Relaxed structures from a DFT study of interstitial H near the interface of HfO2 on Ga-terminated GaAs(001)

They can include metastable forms and reference structures, such as a clean host or a free molecule. Learned potentials proposed many of the starting structures, and made any amorphous part.

A periodic cell (As80Ga96H4Hf76O174), relaxed in HSE06:
430
Lattice="11.3358 11.3358 0 -11.3358 11.3358 0 0.2078 -0.655 27.7449" pbc="T T T"
Ga -5.821 8.315 0.231
Ga 5.515 8.315 0.231
Ga -7.965 10.865 0.209
Ga 3.371 10.865 0.209
Ga -3.033 11.7 0.235
Ga 8.303 11.7 0.235
Ga -0.273 3.055 0.371
Ga -5.418 14.023 0.437
Ga 5.918 14.022 0.437
Ga -0.273 14.391 0.371
Ga 2.517 5.543 0.454
Ga 2.517 16.879 0.454
Ga 0.408 8.16 0.575
Ga 0.408 19.496 0.575
Ga -2.647 5.58 0.768
Ga -2.647 16.916 0.768
As -4.144 9.777 1.534
As 7.192 9.777 1.534
As -1.401 1.378 1.749
As 4.213 6.888 1.749
As -6.984 12.622 1.661
As 4.351 12.622 1.661
As -1.401 12.713 1.749
As 4.213 18.224 1.749
As -9.657 9.824 1.761
As 1.678 9.824 1.761
As 1.347 4.07 1.898
As -4.179 4.153 1.942
As 1.347 15.406 1.898
As -4.179 15.489 1.942
As -1.207 7.041 2.01
As -1.207 18.377 2.01
Ga -5.53 11.176 3.074
Ga 5.806 11.176 3.074
Ga -11.208 11.253 3.079
Ga 0.127 11.253 3.079
Ga -5.637 5.607 3.224
Ga 5.699 5.607 3.224
Ga 2.917 8.345 3.247
Ga -2.746 8.53 3.169
Ga 8.59 8.53 3.169
Ga -8.411 14.002 3.154
Ga 2.925 14.002 3.154
Ga 2.917 19.68 3.247
Ga -2.744 2.723 3.292
Ga -2.744 14.059 3.292
Ga 0.105 5.555 3.395
Ga 0.105 16.891 3.395
As -4.167 7.042 4.574
As 7.169 7.042 4.574
As -6.968 9.81 4.569
As 4.368 9.81 4.569
As -1.289 9.887 4.582
As -9.835 12.624 4.583
As -4.177 12.597 4.602
As 1.501 12.624 4.583
As 7.159 12.597 4.602
As -7.023 15.466 4.597
As 4.312 15.466 4.597
As -1.289 21.222 4.582
As -1.356 4.136 4.717
As 1.544 6.98 4.727
As -1.356 15.471 4.717
As 1.544 18.316 4.727
Ga 0.109 2.703 6.046
Ga -2.794 5.599 6.044
Ga -5.574 8.421 6.023
Ga 0.079 8.434 6.04
Ga 5.762 8.421 6.023
Ga -8.411 11.204 6.002
Ga 2.925 11.204 6.002
Ga -2.72 11.252 6.036
Ga 8.615 11.252 6.036
Ga 0.108 14.039 6.046
Ga -5.575 14.057 6.004
Ga 5.761 14.057 6.004
Ga -2.794 16.934 6.044
Ga 0.079 19.769 6.04
Ga 2.957 5.544 6.087
Ga 2.957 16.88 6.087
As 1.518 4.121 7.449
As -1.349 7.007 7.431
As -4.153 9.829 7.428
As 7.183 9.829 7.428
As -6.991 12.64 7.404
As 4.344 12.64 7.404
As 1.518 15.457 7.449
As -1.349 18.343 7.431
As -1.313 1.318 7.478
As -4.182 4.152 7.467
As -6.966 6.995 7.47
As 4.37 6.995 7.47
As -9.83 9.824 7.475
As 1.506 9.824 7.475
As -1.313 12.654 7.478
As -4.182 15.487 7.467
Ga 2.971 2.728 8.837
Ga 0.076 5.556 8.809
Ga -2.767 8.411 8.848
Ga 8.569 8.411 8.848
Ga -5.572 11.249 8.84
Ga 5.764 11.249 8.84
Ga 2.971 14.064 8.837
Ga 0.076 16.892 8.809
Ga 0.086 -0.099 8.912
Ga -2.73 2.74 8.892
Ga -5.572 5.586 8.911
Ga 5.764 5.586 8.911
Ga -8.41 8.394 8.893
Ga 2.926 8.394 8.893
Ga 0.086 11.237 8.912
Ga -2.73 14.076 8.892
As 1.495 6.912 10.247
As 1.495 18.247 10.247
As 1.574 1.336 10.259
As 4.335 4.148 10.293
As -1.311 4.188 10.292
As -4.154 7.029 10.312
As 7.182 7.029 10.312
As -6.966 9.841 10.28
As -1.4 9.823 10.281
As 4.37 9.841 10.28
As 9.936 9.823 10.281
As -4.165 12.642 10.287
As 7.17 12.642 10.287
As 1.574 12.672 10.259
As -1.311 15.524 10.292
As 4.335 15.484 10.293
Ga 0.21 2.8 11.64
Ga 0.013 8.32 11.577
Ga 0.21 14.136 11.64
Ga 0.013 19.656 11.577
Ga 2.89 5.518 11.737
Ga -2.726 5.621 11.712
Ga -5.564 8.461 11.746
Ga 5.772 8.461 11.746
Ga -8.363 11.272 11.701
Ga 2.973 11.272 11.701
Ga -5.561 14.08 11.694
Ga 5.775 14.08 11.694
Ga 2.89 16.854 11.737
Ga -2.726 16.956 11.712
Ga -2.853 11.175 11.774
Ga 8.483 11.175 11.774
As -1.242 1.347 12.895
As -9.826 9.702 12.863
As 1.51 9.702 12.863
As -1.242 12.683 12.895
As -6.999 6.996 13.044
As 4.337 6.996 13.044
As -4.156 4.224 13.12
As -4.156 15.56 13.12
As -1.371 7.023 13.175
As -6.955 12.716 13.171
As 4.381 12.716 13.171
As -1.371 18.358 13.175
As 1.518 4.122 13.264
As -4.274 9.808 13.342
As 7.061 9.808 13.342
As 1.518 15.458 13.264
Ga -0.173 10.879 14.069
Ga 11.163 10.879 14.069
Ga -2.727 2.638 14.255
Ga -2.727 13.974 14.255
Ga 2.791 8.295 14.391
Ga 2.792 19.63 14.391
Ga 5.581 5.496 14.488
Ga 0.275 5.851 14.517
Ga 5.581 16.832 14.488
Ga 0.275 17.186 14.517
Ga 3.27 2.999 14.65
Ga 3.27 14.335 14.65
Ga -2.643 8.505 14.707
Ga 8.693 8.505 14.707
Ga -5.323 11.674 14.68
Ga 6.013 11.674 14.68
O -3.736 12.606 14.914
O 7.599 12.606 14.914
O -1.525 9.957 14.956
O 9.811 9.957 14.956
O 1.654 6.98 15.088
O 1.654 18.316 15.088
O 4.296 4.401 15.313
O 4.296 15.737 15.313
H -7.964 9.275 15.442
H 3.372 9.275 15.442
O -10.781 11.218 15.734
O 0.555 11.218 15.734
O -2.292 2.978 16.051
O -2.292 14.314 16.051
O -5.39 6.095 16.197
O 5.946 6.095 16.197
O -8.218 13.371 16.17
O 3.118 13.371 16.17
O -0.247 5.446 16.271
O -0.247 16.782 16.271
O -3.111 7.806 16.384
O 8.225 7.806 16.384
O -0.418 8.127 16.503
O -5.511 12.185 16.476
O 5.825 12.185 16.476
O -0.418 19.463 16.503
O -5.833 9.115 16.845
O 5.503 9.115 16.845
Hf -0.859 10.191 16.955
Hf 10.476 10.192 16.955
Hf -9.681 12.262 17.022
Hf 1.655 12.262 17.022
Hf -3.508 12.796 17.02
Hf 7.827 12.796 17.02
O 0.774 2.777 17.139
O 0.774 14.113 17.139
Hf 1.432 7.025 17.151
O 3.494 7.268 17.187
O -8.017 11.124 17.168
O 3.319 11.124 17.168
O -2.576 11.151 17.211
O 8.76 11.151 17.211
Hf 1.432 18.361 17.151
O 3.494 18.604 17.187
Hf -0.929 3.831 17.288
Hf 4.236 5.256 17.267
Hf -0.929 15.167 17.288
Hf 4.236 16.592 17.267
Hf -4.935 7.573 17.515
Hf 6.401 7.573 17.515
O 2.209 5.146 17.635
O 2.209 16.482 17.635
O 1.71 8.989 17.8
O 1.71 20.325 17.8
Hf -1.599 7.332 17.892
Hf -7.53 9.337 17.888
Hf 3.806 9.337 17.888
Hf -1.599 18.667 17.892
Hf -6.787 12.714 17.954
Hf 4.549 12.714 17.954
O 0.038 0.291 18.189
O 0.038 11.627 18.189
O -2.068 5.314 18.312
O -7.262 14.808 18.268
O 4.073 14.808 18.268
O -2.068 16.65 18.312
O -2.178 2.34 18.574
O -4.792 13.294 18.639
O 6.544 13.294 18.639
O -2.178 13.675 18.574
O -5.983 6.052 18.725
O 5.353 6.052 18.725
O -1.031 9.161 18.742
O -1.031 20.496 18.742
Hf 1.989 3.551 18.851
O 0.214 6.946 18.867
O -3.413 7.796 18.915
O 7.923 7.796 18.915
Hf 1.989 14.887 18.851
O 0.214 18.282 18.867
O -8.852 12.864 18.956
O 2.484 12.864 18.956
O -0.074 3.85 19.196
O -6.429 11.147 19.172
O 4.907 11.147 19.172
O -0.074 15.186 19.196
O -6.304 8.439 19.367
O 5.032 8.439 19.367
Hf 0.882 8.96 19.671
Hf 0.882 20.296 19.671
Hf -0.746 1.137 19.851
Hf -0.746 12.473 19.851
O 2.54 7.317 20.071
O -8.62 10.062 20.058
O 2.716 10.062 20.058
O 2.54 18.653 20.071
Hf -1.716 4.699 20.197
Hf -1.716 16.035 20.197
Hf -3.681 13.454 20.301
Hf 7.655 13.454 20.301
O -2.505 11.789 20.438
O 8.83 11.789 20.438
Hf -6.818 6.741 20.543
Hf 4.517 6.741 20.543
O 2.281 4.583 20.585
O 2.281 15.918 20.585
O 0.219 10.741 20.672
O 0.219 22.076 20.672
O -3.623 4.108 20.844
Hf -6.466 9.973 20.804
Hf 4.869 9.973 20.804
O -3.623 15.443 20.844
Hf -3.415 8.041 20.859
Hf 7.921 8.041 20.859
O 0.795 1.869 21.055
O -1.604 2.746 21.087
O -2.077 6.527 21.112
O 0.795 13.205 21.055
O -1.604 14.082 21.087
O -2.077 17.862 21.112
Hf -9.046 11.753 21.156
Hf 2.29 11.753 21.156
O 5.032 4.746 21.315
O -4.563 9.687 21.297
O 6.773 9.687 21.297
O 5.032 16.082 21.315
O -4.89 6.79 21.358
O 6.446 6.79 21.358
O -0.187 5.085 21.544
Hf 1.447 6.385 21.497
O 0.452 8.174 21.523
O -0.187 16.421 21.544
Hf 1.447 17.721 21.497
O 0.453 19.51 21.523
O -2.091 9.386 21.636
O 9.245 9.386 21.636
O -7.85 13.506 21.724
O 3.486 13.506 21.724
O -4.599 12.491 21.807
O 6.737 12.491 21.807
O -6.949 8.33 21.965
O 4.387 8.33 21.965
O -7.193 11.253 22.142
O 4.143 11.253 22.142
Hf 3.395 4.057 22.238
Hf 3.395 15.393 22.238
Hf -3.264 10.952 22.272
Hf 8.071 10.952 22.272
Hf -0.069 3.128 22.449
Hf -4.655 4.957 22.434
O 3.224 6.207 22.439
Hf -0.069 14.464 22.449
Hf -4.655 16.292 22.434
O 3.224 17.543 22.439
Hf -0.271 9.847 22.631
Hf -0.271 21.182 22.631
O -9.723 10.736 22.765
O 1.613 10.736 22.765
Hf -1.304 6.309 23.098
Hf -1.304 17.644 23.098
O 1.637 3.883 23.231
O -1.442 11.506 23.173
O 9.894 11.506 23.173
O 1.637 15.219 23.231
O -3.361 6.258 23.346
O -3.361 17.594 23.346
Hf -6.626 12.791 23.393
Hf 4.71 12.791 23.393
O -1.427 4.241 23.544
O 0.681 6.428 23.531
O -1.427 15.577 23.544
O 0.681 17.764 23.531
O -4.978 14.38 23.578
O 6.358 14.38 23.578
O -1.231 8.316 23.741
O -1.231 19.652 23.741
Hf -7.186 7.634 23.859
Hf 4.15 7.634 23.859
O 0.331 1.973 24.026
O 0.331 13.309 24.026
O -5.764 5.628 24.06
O 5.572 5.629 24.06
O -3.699 10.266 24.082
O 7.637 10.266 24.082
O 3.906 3.401 24.202
O 3.906 14.737 24.202
O -6.989 9.767 24.429
O 4.347 9.767 24.429
O -8.354 12.437 24.503
O 2.982 12.437 24.503
O -5.311 7.99 24.589
O 6.025 7.99 24.589
O 2.3 8.291 24.55
O 2.3 19.627 24.55
Hf -8.923 10.378 24.709
Hf 2.413 10.378 24.709
O 0.162 10.221 24.785
O 0.162 21.556 24.785
O -5.445 12.049 24.851
O 5.89 12.049 24.851
Hf -0.783 0.705 25.144
Hf 1.919 2.911 25.084
Hf -0.783 12.041 25.144
Hf 1.919 14.247 25.084
O 3.345 6.123 25.233
O 3.345 17.459 25.233
O -2.199 2.154 25.305
O -1.711 6.274 25.29
Hf -3.942 6.525 25.296
Hf -5.178 9.855 25.293
Hf 6.158 9.855 25.293
O -2.199 13.49 25.305
Hf -4.209 13.688 25.332
Hf 7.126 13.688 25.332
O -1.712 17.61 25.29
Hf -3.942 17.86 25.296
Hf 1.397 6.56 25.419
Hf 1.397 17.896 25.419
O -3.573 4.389 25.523
O -3.573 15.725 25.523
Hf -1.482 4.241 25.569
O 0.612 4.564 25.582
Hf -1.438 8.787 25.638
Hf -1.482 15.577 25.569
O 0.612 15.9 25.582
Hf -1.438 20.123 25.638
Hf 4.748 4.693 25.691
Hf 4.748 16.029 25.691
O -3.345 8.342 26.126
O 7.991 8.342 26.126
O 0.512 1.792 26.458
O -1.765 10.669 26.473
O 9.57 10.669 26.473
O 0.512 13.128 26.458
O 0.084 7.906 26.559
O -8.855 10.627 26.623
O 2.481 10.627 26.623
O -5.605 14.401 26.648
O 5.731 14.401 26.648
O 0.084 19.242 26.559
O 3.094 3.873 26.659
O -5.482 6.229 26.704
O 5.854 6.23 26.704
O 3.094 15.209 26.659
O -6.251 9.266 27.182
O 5.085 9.266 27.182
O -4.025 12.267 27.219
O 7.311 12.267 27.219
H -3.103 5.919 27.493
O 1.771 6.3 27.521
H -3.103 17.255 27.493
O 1.771 17.636 27.521
O -1.304 3.732 27.578
O -1.304 15.068 27.578

A periodic cell (As80Ga96H5Hf76O174, charge +1), relaxed in HSE06:
431
Lattice="11.3358 11.3358 0 -11.3358 11.3358 0 0.2078 -0.655 27.7449" pbc="T T T"
Ga -5.803 8.33 0.217
Ga 5.556 8.353 0.159
Ga -7.969 10.864 0.171
Ga 3.387 10.901 0.2
Ga -3.041 11.726 0.228
Ga 8.291 11.674 0.227
Ga -0.289 2.878 0.396
Ga -5.438 14.046 0.416
Ga 5.93 14.019 0.426
Ga -0.263 14.407 0.375
Ga 2.532 16.882 0.447
Ga 0.466 8.215 0.576
Ga 0.411 19.495 0.561
Ga -2.575 5.484 0.843
Ga -2.648 16.941 0.767
As -4.145 9.802 1.526
As 7.199 9.792 1.519
As -6.978 12.619 1.626
As -9.651 9.826 1.741
As 4.357 12.641 1.664
As -1.412 12.742 1.747
As 4.227 18.233 1.734
As 1.31 4.111 1.801
As 1.663 9.909 1.771
As 9.9 12.63 1.786
As 1.355 15.421 1.899
As -4.178 15.495 1.923
As -1.188 7.074 1.978
As 7.143 15.478 1.965
As -1.202 18.388 2.009
As 4.501 7.271 2.087
H 5.444 8.165 2.862
Ga -11.199 11.225 3.096
Ga -5.532 11.19 3.075
Ga 5.795 11.183 3.083
Ga 0.102 11.301 3.099
Ga -8.392 14.04 3.066
Ga -5.641 5.623 3.232
Ga -2.748 8.55 3.158
Ga 8.591 8.529 3.175
Ga 2.923 14.018 3.163
Ga 2.924 19.687 3.233
Ga -2.746 2.708 3.305
Ga -2.748 14.079 3.296
Ga -5.558 16.88 3.326
Ga 0.088 5.562 3.357
Ga 2.803 8.498 3.37
Ga 0.109 16.901 3.398
As -9.828 12.673 4.531
As -4.161 7.057 4.566
As -6.97 9.824 4.561
As -1.295 9.899 4.582
As -4.181 12.612 4.601
As 7.151 12.594 4.617
As 1.497 12.652 4.602
As -7.046 15.457 4.602
As 4.312 15.479 4.604
As -4.119 18.369 4.639
As -1.289 21.214 4.599
As -1.355 4.146 4.703
As 1.508 6.976 4.734
As 4.339 9.895 4.653
As -1.356 15.489 4.724
As 1.55 18.328 4.723
Ga 0.112 2.718 6.032
Ga -2.792 5.61 6.04
Ga -5.573 8.437 6.019
Ga 5.755 8.433 6.034
Ga -8.412 11.24 5.976
Ga -2.727 11.265 6.04
Ga 8.616 11.254 6.047
Ga -5.58 14.059 6.013
Ga 5.76 14.071 6.014
Ga 2.952 5.562 6.091
Ga 0.061 8.444 6.054
Ga 2.914 11.275 6.072
Ga 0.104 14.062 6.059
Ga -2.754 16.944 6.1
Ga 2.955 16.893 6.093
Ga 0.087 19.77 6.052
As 1.515 4.131 7.446
As -1.359 7.016 7.441
As -4.157 9.841 7.431
As 7.181 9.837 7.44
As -6.996 12.648 7.41
As -1.308 1.332 7.47
As -4.178 4.166 7.466
As -6.963 7.009 7.468
As 4.365 7.005 7.476
As 1.495 9.837 7.486
As -9.824 9.851 7.46
As -1.317 12.665 7.482
As 4.349 12.687 7.45
As -4.184 15.494 7.476
As 1.518 15.475 7.462
As -1.322 18.356 7.472
Ga 2.967 2.74 8.841
Ga 0.073 5.564 8.813
Ga -5.577 11.256 8.846
Ga 0.09 16.901 8.841
Ga 0.087 -0.086 8.908
Ga -2.727 2.751 8.889
Ga -5.572 5.6 8.912
Ga 5.76 5.594 8.917
Ga -8.409 8.414 8.887
Ga -2.775 8.422 8.857
Ga 2.918 8.405 8.9
Ga 8.569 8.422 8.864
Ga 0.076 11.247 8.923
Ga 5.764 11.26 8.853
Ga -2.736 14.081 8.901
Ga 2.967 14.098 8.87
As 1.571 1.346 10.261
As -1.311 4.195 10.294
As 4.331 4.158 10.299
As 1.492 6.917 10.253
As -4.158 7.037 10.319
As 7.178 7.036 10.318
As -1.405 9.829 10.29
As 4.365 9.848 10.285
As 9.94 9.839 10.286
As -6.97 9.85 10.286
As -4.17 12.646 10.294
As 1.569 12.681 10.267
As 7.175 12.654 10.29
As -1.314 15.528 10.302
As 4.34 15.51 10.312
As 1.507 18.268 10.259
Ga 0.208 2.808 11.646
Ga 0.01 8.324 11.584
Ga 0.015 19.67 11.582
Ga 2.886 5.525 11.746
Ga -2.726 5.626 11.715
Ga -5.57 8.467 11.75
Ga -8.37 11.281 11.705
Ga 2.967 11.277 11.707
Ga -5.565 14.087 11.698
Ga 0.205 14.14 11.65
Ga 5.778 14.09 11.699
Ga -2.73 16.962 11.717
Ga 5.766 8.467 11.752
Ga -2.858 11.179 11.781
Ga 8.485 11.187 11.778
Ga 2.894 16.875 11.755
As -1.242 1.355 12.905
As -9.829 9.714 12.876
As 1.507 9.703 12.871
As -1.244 12.683 12.904
As -4.15 4.228 13.127
As -6.996 7.01 13.063
As 4.335 7.001 13.055
As -4.159 15.562 13.126
As -1.373 7.024 13.183
As -6.96 12.722 13.172
As 4.38 12.722 13.169
As -1.374 18.369 13.174
As 1.513 4.126 13.273
As -4.277 9.807 13.344
As 7.062 9.815 13.341
As 1.515 15.465 13.267
Ga -0.184 10.872 14.073
Ga 11.152 10.882 14.078
Ga -2.721 2.645 14.269
Ga -2.731 13.973 14.26
Ga 2.783 8.292 14.401
Ga 2.785 19.637 14.401
Ga 5.576 5.493 14.492
Ga 0.267 5.85 14.531
Ga 5.585 16.832 14.487
Ga 0.268 17.192 14.514
Ga 3.265 14.333 14.648
Ga 3.263 2.997 14.656
Ga -2.653 8.499 14.712
Ga 8.688 8.51 14.708
Ga -5.326 11.672 14.669
Ga 6.015 11.679 14.673
O -3.738 12.6 14.915
O 7.596 12.618 14.923
O -1.533 9.949 14.965
O 9.797 9.967 14.968
O 1.65 6.974 15.102
O 1.646 18.32 15.089
O 4.29 4.398 15.32
O 4.298 15.732 15.308
H -7.987 9.28 15.466
H 3.352 9.271 15.462
O -10.8 11.226 15.747
O 0.542 11.208 15.741
O -2.288 2.974 16.074
O -2.301 14.306 16.063
O -5.386 6.084 16.199
O 5.945 6.083 16.203
O -8.226 13.377 16.184
O 3.109 13.369 16.171
O -0.253 5.448 16.292
O -0.259 16.787 16.27
O -3.107 7.798 16.395
O 8.22 7.805 16.384
O -0.415 8.123 16.519
O -5.521 12.186 16.465
O 5.818 12.187 16.472
O -0.422 19.471 16.504
O -5.827 9.101 16.815
O 5.503 9.108 16.829
Hf -0.873 10.187 16.961
Hf 10.458 10.202 16.967
Hf -9.699 12.266 17.029
Hf 1.639 12.261 17.018
Hf -3.524 12.787 17.018
Hf 7.813 12.8 17.026
O -8.036 11.126 17.148
O 0.764 14.114 17.128
Hf 1.429 18.362 17.149
O 0.777 2.788 17.155
Hf 1.433 7.018 17.164
O 3.496 7.256 17.187
O -2.591 11.146 17.221
O 3.303 11.122 17.16
O 8.74 11.158 17.227
O 3.493 18.593 17.176
Hf -0.931 3.832 17.308
Hf 4.231 5.247 17.272
Hf -0.936 15.173 17.279
Hf 4.229 16.585 17.256
Hf -4.937 7.564 17.515
Hf 6.4 7.567 17.51
O 2.2 16.478 17.628
O 2.206 5.142 17.665
O 1.712 8.979 17.81
O 1.712 20.321 17.797
Hf -1.598 7.322 17.902
Hf -7.524 9.338 17.85
Hf 3.807 9.334 17.868
Hf -6.802 12.704 17.937
Hf 4.533 12.713 17.939
Hf -1.599 18.667 17.888
O 0.014 0.313 18.201
O 0.019 11.634 18.19
O -2.051 5.307 18.341
O -7.27 14.798 18.282
O 4.059 14.8 18.262
O -2.07 16.647 18.311
O -2.198 2.357 18.618
O -4.813 13.28 18.641
O 6.526 13.289 18.644
O -2.214 13.67 18.598
O -5.984 6.029 18.716
O 5.355 6.035 18.73
O -1.033 20.497 18.745
O -1.036 9.156 18.751
Hf 1.979 14.884 18.839
Hf 1.994 3.537 18.869
O 0.218 6.943 18.893
O -3.413 7.779 18.924
O 7.921 7.787 18.913
O 0.211 18.279 18.868
O -8.86 12.847 18.966
O 2.47 12.856 18.957
O -6.427 11.104 19.117
O 4.896 11.134 19.149
O -0.08 3.806 19.228
O -0.09 15.163 19.191
O -6.303 8.414 19.331
O 5.031 8.428 19.352
Hf 0.876 8.96 19.673
Hf 0.885 20.3 19.666
Hf -0.732 1.166 19.88
Hf -0.757 12.473 19.858
O -8.622 10.057 20.049
O 2.552 7.293 20.066
O 2.711 10.056 20.059
O 2.536 18.645 20.061
Hf -1.697 4.684 20.226
Hf -1.721 16.024 20.193
Hf -3.696 13.452 20.285
Hf 7.643 13.453 20.294
Hf -6.826 6.726 20.517
Hf 4.529 6.728 20.534
O -2.526 11.793 20.459
O 8.835 11.81 20.456
O 2.252 4.563 20.617
O 2.263 15.916 20.572
O 0.208 10.742 20.669
O 0.22 22.089 20.674
O -3.618 4.103 20.838
Hf -6.456 9.945 20.762
Hf 4.865 9.97 20.781
O -3.638 15.436 20.817
Hf -3.403 8.014 20.865
Hf 7.92 8.035 20.852
O 0.813 1.88 21.093
O -2.036 6.526 21.125
Hf 2.298 11.766 21.13
O 0.788 13.207 21.054
O -1.616 14.079 21.099
O -2.091 17.847 21.122
O -1.598 2.755 21.173
Hf -9.034 11.743 21.153
O 5.027 4.73 21.344
O -4.891 6.774 21.344
O -4.555 9.666 21.29
O 6.768 9.681 21.28
O 5.018 16.069 21.294
O 6.444 6.786 21.366
Hf 1.452 6.388 21.487
O 0.482 8.183 21.543
O -0.193 16.41 21.542
Hf 1.435 17.721 21.485
O 0.447 19.511 21.516
O -0.181 5.059 21.606
O 9.241 9.388 21.62
O -2.084 9.377 21.651
O -7.822 13.508 21.695
O 3.498 13.506 21.7
O -4.673 12.452 21.795
O 6.703 12.479 21.802
O -6.948 8.313 21.933
O 4.386 8.327 21.947
O -7.171 11.236 22.085
O 4.147 11.252 22.124
Hf 3.376 15.39 22.22
Hf 3.383 4.049 22.256
Hf -3.253 10.925 22.272
Hf 8.063 10.943 22.259
Hf -4.673 4.935 22.411
O 3.218 6.202 22.44
Hf -4.639 16.275 22.434
O 3.215 17.533 22.427
Hf -0.061 3.111 22.52
Hf -0.078 14.455 22.455
Hf -0.253 9.865 22.637
Hf -0.281 21.179 22.627
O -9.71 10.698 22.752
O 1.616 10.774 22.751
Hf -1.288 6.302 23.134
Hf -1.309 17.633 23.1
O -1.44 11.515 23.169
O 9.871 11.497 23.178
Hf -6.425 12.793 23.216
O 1.635 15.211 23.23
O -3.339 6.191 23.309
Hf 4.765 12.803 23.335
O 1.669 3.827 23.36
O -3.366 17.573 23.367
O -4.827 14.366 23.512
O 0.675 17.756 23.527
O 0.707 6.401 23.571
O 6.375 14.379 23.55
O -1.427 15.57 23.554
O -1.273 4.264 23.738
O -1.19 8.316 23.746
O -1.252 19.639 23.724
Hf -7.17 7.608 23.825
Hf 4.157 7.657 23.832
O 0.398 1.832 23.992
O -5.765 5.648 24.044
O 0.346 13.302 24.031
O 4.034 3.318 24.14
O 5.597 5.565 24.101
O -3.644 10.228 24.088
O 7.649 10.227 24.064
O 3.928 14.754 24.179
O -6.976 9.724 24.404
O 4.361 9.777 24.407
O -8.239 12.336 24.411
O -5.276 8.002 24.496
O 2.306 8.36 24.484
O 3.021 12.461 24.486
O 2.308 19.596 24.521
O 6.01 7.965 24.592
Hf -8.91 10.314 24.667
Hf 2.442 10.451 24.682
O 0.181 10.241 24.778
O -5.392 12.046 24.781
O 5.922 12.048 24.811
O 0.148 21.529 24.769
Hf 2.079 2.595 24.976
Hf -0.805 0.682 25.147
Hf 1.936 14.248 25.077
O 3.323 6.152 25.207
Hf -3.978 6.554 25.238
Hf -0.772 12.04 25.151
O 3.364 17.455 25.237
O -2.18 2.179 25.324
O -1.784 6.379 25.295
Hf -5.163 9.847 25.268
Hf 6.169 9.846 25.273
O -2.185 13.494 25.321
Hf -4.19 13.705 25.339
Hf 7.143 13.677 25.32
O -1.714 17.61 25.302
Hf -3.956 17.821 25.311
Hf 1.413 6.758 25.397
Hf 1.409 17.881 25.413
O -3.614 4.399 25.482
Hf -1.495 8.785 25.634
Hf -1.463 15.573 25.578
O -3.55 15.716 25.571
O 0.628 15.897 25.582
Hf -1.451 20.089 25.625
Hf -1.569 4.337 25.727
Hf 4.676 4.701 25.693
Hf 4.763 16.019 25.678
O 0.534 4.823 26.006
O 7.965 8.321 26.129
O -3.414 8.37 26.134
O 0.54 1.737 26.442
O 2.981 3.737 26.482
O 9.56 10.64 26.466
O -1.777 10.671 26.47
O 0.522 13.137 26.463
O 0.094 19.233 26.54
O 0.07 7.971 26.576
O -8.843 10.646 26.577
O 2.494 10.629 26.608
O -5.642 14.415 26.625
O 5.746 14.39 26.634
O -5.444 6.237 26.695
O 5.805 6.214 26.722
O 3.113 15.207 26.653
O -6.249 9.265 27.149
O 5.09 9.296 27.154
O -4.027 12.302 27.202
O 7.318 12.262 27.205
H -2.85 5.666 27.341
Ga 1.73 4.655 27.498
O 1.975 6.476 27.541
H -3.129 17.289 27.513
O 1.779 17.634 27.514
O -1.316 3.568 27.643
O -1.294 15.091 27.59
